formula	space group	method	g(E_F) [per eV per atom]
trigonal CaHf2P3	P-3m1, trigonal	DFT (r2SCAN)	0.23
Mg3Pt2Sn	Pmc21	DFT (r2SCAN)	0.36
cubic ScHfRu2	Fm-3m, cubic	DFT (r2SCAN)	0.43
hexagonal SrPt3Al2	P6/mmm, hexagonal	DFT (r2SCAN)	0.22